Relaxed structures from a DFT study of Ge on C's site next to O on C's site in C (Fd-3m)

They can include metastable forms, forms that only their symmetry keeps from distorting, and reference structures, such as a clean host or a free molecule. Many lattices were held, and may come from another functional. Learned potentials proposed many of the starting structures, and made any amorphous part.

A supercell with the defect (94 C, 1 Ge and 1 O atoms, charge -2), relaxed in r2SCAN:
96
Lattice="-7.1196 3.5598 3.5598 -7.1196 -5.3397 1.7799 0 1.7799 8.8994" pbc="T T T"
C -4.025 -2.234 1.342
C -2.217 -0.468 1.316
C -4.954 -3.218 2.127
C -3.08 -1.319 2.221
C -1.356 0.422 2.216
C -4.843 0.407 2.281
C -6.015 -2.462 2.878
C -7.626 -4.066 3.092
C -7.538 -0.481 3.119
C -3.785 -0.348 3.109
C -5.745 1.296 3.146
C -2.175 1.383 3.121
O -5.382 -1.571 3.498
C -6.764 -3.206 3.951
C -10.23 -3.113 4
C -8.45 -1.338 3.994
C -3.028 0.511 4.008
C -8.436 2.213 4.004
C -4.88 2.213 4.015
C -6.607 0.408 4.053
Ge -4.208 -1.809 4.693
C -11.119 -2.241 4.88
C -7.537 -2.207 4.876
C -9.336 -0.449 4.886
C -2.15 -0.372 4.932
C -7.533 1.319 4.887
C -3.98 1.355 4.916
C -5.784 3.105 4.891
C -5.768 -0.352 5.115
C -8.418 -3.079 5.777
C -13.812 -1.371 5.764
C -10.242 -1.354 5.758
C -6.665 -1.302 5.829
C -8.429 0.441 5.768
C -1.285 0.482 5.801
C -6.669 2.225 5.795
C -3.108 2.241 5.792
C -3.007 -1.162 5.898
C -4.887 0.514 5.878
C -11.14 -0.472 6.619
C -9.314 1.318 6.632
C -7.54 -3.981 6.679
C -9.339 -2.213 6.667
C -5.813 -2.231 6.712
C -7.578 -0.446 6.69
C -5.771 1.386 6.727
C -2.212 1.353 6.69
C -7.572 3.106 6.675
C -3.964 -0.368 6.75
C -10.218 0.414 7.436
C -6.685 -3.112 7.585
C -12.025 -1.338 7.555
C -8.479 -1.326 7.566
C -4.889 -1.326 7.578
C -6.679 0.456 7.579
C -3.103 0.483 7.62
C -8.449 2.226 7.57
C -4.9 2.254 7.598
C -6.69 3.994 7.562
C -7.587 -2.232 8.446
C -12.942 -0.466 8.443
C -9.394 -0.423 8.411
C -11.132 -2.21 8.456
C -5.79 -0.447 8.455
C -7.569 1.337 8.458
C -4.004 1.354 8.485
C -5.782 3.122 8.472
C -6.709 -1.354 9.308
C -10.267 -1.311 9.328
C -8.515 0.455 9.299
C -8.464 -3.111 9.35
C -12.123 0.416 9.384
C -4.904 0.437 9.357
C -6.667 2.216 9.364
C -3.127 2.226 9.355
C -5.806 -2.292 10.165
C -9.376 -2.224 10.224
C -7.655 -0.46 10.151
C -11.156 -0.427 10.219
C -9.34 1.368 10.239
C -4.007 3.105 10.245
C -5.785 1.294 10.254
C -7.536 3.112 10.253
C -6.794 0.365 11.01
C -8.503 -1.352 11.097
C -12.015 -1.34 11.132
C -10.25 0.463 11.108
C -8.428 2.217 11.149
C -6.651 3.977 11.139
C -12.898 -0.468 12.011
C -9.356 -0.443 11.998
C -11.125 1.336 12.011
C -9.328 3.116 12.033
C -7.557 4.869 12.006
C -12.022 0.41 12.874
C -10.236 2.224 12.912

A supercell with the defect (94 C, 1 Ge and 1 O atoms, charge -2), relaxed in HSE06:
96
Lattice="-7.1196 3.5598 3.5598 -7.1196 -5.3397 1.7799 0 1.7799 8.8994" pbc="T T T"
C -4.024 -2.234 1.342
C -2.217 -0.468 1.315
C -4.952 -3.218 2.127
C -3.079 -1.321 2.219
C -1.357 0.422 2.217
C -4.844 0.407 2.28
C -6.016 -2.463 2.877
C -7.626 -4.066 3.091
C -7.537 -0.48 3.119
C -3.784 -0.347 3.108
C -5.746 1.296 3.145
C -2.175 1.384 3.121
O -5.384 -1.573 3.496
C -6.764 -3.206 3.952
C -10.229 -3.114 4
C -8.45 -1.339 3.995
C -3.026 0.513 4.01
C -8.435 2.213 4.004
C -4.88 2.213 4.015
C -6.608 0.407 4.052
Ge -4.212 -1.805 4.69
C -11.119 -2.241 4.88
C -7.537 -2.208 4.876
C -9.336 -0.45 4.886
C -2.15 -0.371 4.931
C -7.533 1.319 4.886
C -3.98 1.355 4.916
C -5.784 3.105 4.891
C -5.769 -0.352 5.116
C -8.418 -3.079 5.778
C -13.812 -1.371 5.764
C -10.242 -1.354 5.758
C -6.667 -1.303 5.831
C -8.428 0.441 5.768
C -1.284 0.482 5.801
C -6.669 2.225 5.795
C -3.107 2.242 5.793
C -3.007 -1.16 5.898
C -4.886 0.516 5.879
C -11.14 -0.472 6.619
C -9.313 1.318 6.631
C -7.54 -3.982 6.679
C -9.339 -2.214 6.667
C -5.814 -2.231 6.713
C -7.578 -0.446 6.691
C -5.771 1.387 6.728
C -2.212 1.352 6.69
C -7.573 3.106 6.675
C -3.966 -0.367 6.751
C -10.217 0.413 7.435
C -6.685 -3.112 7.586
C -12.025 -1.338 7.555
C -8.478 -1.326 7.567
C -4.889 -1.326 7.577
C -6.679 0.456 7.578
C -3.103 0.483 7.62
C -8.45 2.226 7.57
C -4.899 2.254 7.598
C -6.69 3.993 7.562
C -7.587 -2.232 8.446
C -12.943 -0.467 8.443
C -9.394 -0.424 8.412
C -11.132 -2.21 8.456
C -5.791 -0.446 8.455
C -7.569 1.337 8.458
C -4.005 1.354 8.485
C -5.783 3.122 8.472
C -6.708 -1.354 9.308
C -10.267 -1.311 9.328
C -8.515 0.456 9.299
C -8.463 -3.111 9.351
C -12.125 0.415 9.386
C -4.903 0.437 9.356
C -6.667 2.216 9.364
C -3.126 2.226 9.356
C -5.807 -2.292 10.165
C -9.376 -2.224 10.224
C -7.656 -0.461 10.151
C -11.156 -0.428 10.22
C -9.34 1.367 10.239
C -4.007 3.105 10.246
C -5.785 1.295 10.254
C -7.537 3.112 10.253
C -6.792 0.366 11.011
C -8.502 -1.351 11.097
C -12.014 -1.34 11.132
C -10.249 0.463 11.108
C -8.428 2.217 11.149
C -6.65 3.977 11.139
C -12.899 -0.468 12.011
C -9.356 -0.442 11.998
C -11.125 1.335 12.011
C -9.328 3.116 12.033
C -7.558 4.869 12.005
C -12.021 0.41 12.874
C -10.236 2.224 12.912

A supercell with the defect (94 C, 1 Ge and 1 O atoms, charge -2), relaxed in PBEsol:
96
Lattice="-7.1196 3.5598 3.5598 -7.1196 -5.3397 1.7799 0 1.7799 8.8994" pbc="T T T"
C -4.024 -2.235 1.343
C -2.218 -0.468 1.315
C -4.95 -3.217 2.128
C -3.082 -1.321 2.219
C -1.357 0.422 2.218
C -4.844 0.409 2.278
C -6.015 -2.461 2.877
C -7.625 -4.066 3.091
C -7.537 -0.48 3.119
C -3.785 -0.341 3.098
C -5.746 1.297 3.145
C -2.175 1.383 3.121
O -5.38 -1.553 3.493
C -6.762 -3.204 3.955
C -10.229 -3.114 4
C -8.449 -1.339 3.994
C -3.03 0.51 4.01
C -8.436 2.214 4.004
C -4.881 2.213 4.015
C -6.609 0.409 4.051
Ge -4.205 -1.818 4.697
C -11.118 -2.242 4.879
C -7.535 -2.207 4.877
C -9.335 -0.45 4.886
C -2.151 -0.373 4.931
C -7.534 1.32 4.885
C -3.98 1.354 4.916
C -5.784 3.105 4.891
C -5.776 -0.347 5.114
C -8.417 -3.079 5.778
C -13.812 -1.37 5.764
C -10.241 -1.355 5.758
C -6.666 -1.303 5.828
C -8.429 0.441 5.767
C -1.285 0.483 5.802
C -6.67 2.225 5.795
C -3.108 2.241 5.793
C -3.003 -1.161 5.902
C -4.886 0.514 5.875
C -11.14 -0.473 6.619
C -9.314 1.318 6.633
C -7.54 -3.982 6.679
C -9.339 -2.214 6.667
C -5.813 -2.231 6.712
C -7.578 -0.446 6.69
C -3.966 -0.369 6.75
C -5.772 1.386 6.727
C -2.213 1.352 6.69
C -7.574 3.105 6.675
C -10.216 0.409 7.434
C -6.685 -3.112 7.586
C -12.025 -1.338 7.555
C -8.479 -1.327 7.567
C -4.889 -1.326 7.576
C -6.679 0.455 7.578
C -3.103 0.484 7.62
C -8.452 2.226 7.57
C -4.9 2.254 7.599
C -6.691 3.992 7.563
C -7.587 -2.233 8.446
C -12.942 -0.467 8.443
C -9.394 -0.425 8.413
C -11.132 -2.211 8.456
C -5.791 -0.447 8.455
C -7.57 1.337 8.458
C -4.005 1.354 8.486
C -5.783 3.122 8.472
C -6.708 -1.354 9.308
C -10.267 -1.312 9.329
C -8.515 0.456 9.3
C -8.463 -3.111 9.351
C -12.125 0.41 9.388
C -4.904 0.436 9.357
C -6.668 2.216 9.364
C -3.127 2.226 9.356
C -5.807 -2.291 10.165
C -9.376 -2.224 10.225
C -7.655 -0.461 10.151
C -11.155 -0.428 10.22
C -9.339 1.366 10.241
C -4.008 3.106 10.245
C -5.785 1.295 10.254
C -7.537 3.112 10.253
C -6.793 0.368 11.011
C -8.502 -1.352 11.098
C -12.014 -1.34 11.132
C -10.248 0.462 11.108
C -6.65 3.978 11.139
C -8.428 2.217 11.15
C -12.899 -0.468 12.011
C -9.355 -0.443 11.998
C -11.125 1.335 12.012
C -9.328 3.115 12.033
C -7.558 4.869 12.005
C -12.021 0.41 12.874
C -10.236 2.224 12.912

A supercell with the defect (94 C, 1 Ge and 1 O atoms, charge -2), relaxed in RPBE:
96
Lattice="-7.1196 3.5598 3.5598 -7.1196 -5.3397 1.7799 0 1.7799 8.8994" pbc="T T T"
C -4.024 -2.234 1.343
C -2.218 -0.468 1.315
C -4.95 -3.217 2.128
C -3.082 -1.321 2.219
C -1.357 0.422 2.217
C -4.844 0.408 2.278
C -6.017 -2.463 2.876
C -7.625 -4.066 3.092
C -7.537 -0.479 3.119
C -3.786 -0.344 3.102
C -5.746 1.297 3.145
C -2.175 1.383 3.121
O -5.385 -1.553 3.493
C -6.762 -3.205 3.955
C -10.229 -3.114 4
C -8.449 -1.339 3.994
C -3.03 0.511 4.01
C -8.435 2.213 4.004
C -4.881 2.213 4.015
C -6.609 0.409 4.051
Ge -4.206 -1.813 4.696
C -11.118 -2.242 4.879
C -7.535 -2.207 4.877
C -9.336 -0.45 4.886
C -2.15 -0.373 4.931
C -7.534 1.32 4.886
C -3.98 1.354 4.916
C -5.784 3.105 4.891
C -5.773 -0.349 5.114
C -8.418 -3.08 5.778
C -13.812 -1.37 5.764
C -10.241 -1.355 5.758
C -6.666 -1.303 5.828
C -8.429 0.441 5.767
C -1.284 0.483 5.802
C -6.67 2.225 5.795
C -3.108 2.241 5.793
C -3.003 -1.162 5.903
C -4.886 0.514 5.876
C -11.14 -0.473 6.62
C -9.314 1.318 6.633
C -7.54 -3.982 6.679
C -9.339 -2.214 6.667
C -5.812 -2.231 6.712
C -7.578 -0.447 6.69
C -5.772 1.386 6.727
C -2.213 1.352 6.69
C -7.573 3.106 6.675
C -3.966 -0.369 6.75
C -10.216 0.41 7.436
C -6.685 -3.112 7.586
C -12.025 -1.338 7.555
C -8.478 -1.327 7.567
C -4.889 -1.326 7.577
C -6.679 0.455 7.578
C -3.103 0.484 7.621
C -8.451 2.226 7.57
C -4.9 2.254 7.598
C -6.69 3.993 7.563
C -7.587 -2.233 8.446
C -12.942 -0.467 8.443
C -9.394 -0.425 8.412
C -11.132 -2.211 8.456
C -5.79 -0.447 8.455
C -7.57 1.337 8.458
C -4.005 1.354 8.486
C -5.783 3.122 8.472
C -6.708 -1.354 9.308
C -10.267 -1.312 9.329
C -8.516 0.456 9.299
C -8.463 -3.111 9.351
C -12.123 0.411 9.387
C -4.904 0.437 9.356
C -6.668 2.216 9.363
C -3.127 2.226 9.356
C -7.656 -0.461 10.15
C -5.807 -2.291 10.165
C -9.376 -2.224 10.224
C -11.155 -0.428 10.22
C -9.338 1.366 10.241
C -4.007 3.106 10.245
C -5.785 1.296 10.253
C -7.537 3.112 10.253
C -6.794 0.368 11.009
C -8.502 -1.352 11.097
C -12.014 -1.34 11.132
C -10.248 0.462 11.108
C -6.65 3.978 11.139
C -8.428 2.217 11.15
C -12.899 -0.468 12.011
C -9.355 -0.443 11.998
C -11.125 1.335 12.012
C -9.328 3.115 12.033
C -7.558 4.869 12.005
C -12.021 0.41 12.874
C -10.236 2.224 12.912
